## wet-etch step in which H3PO4 in water breaks the Si-N bond of the SiCN cluster model SiF3-NHCH3, explicit solvation by 3 further H2O, 1 mol dm⁻³ etchant, by an associative mechanism
LC-ωPBE-D3(BJ)/SMD//B3LYP-D4 results
remark: this method missed its lab check
G(INT4, adduct) − G(separated reactants) at 25 °C: -68.3 kJ/mol
G(TS5, Si–N cleavage) − G(separated reactants) at 25 °C: 0.4 kJ/mol
ΔG(separated reactants → product complex) at 25 °C: -94.2 kJ/mol